When CaMn2O12Sr3Ti2 in No. 35 is calculated with r2SCAN+U, the gap slope with pressure is 25.8 meV/GPa, the calculated gap slope with log volume is -4.85 eV, the log moment slope with log volume is 0.43 and the hydrostatic bulk modulus is 188 GPa.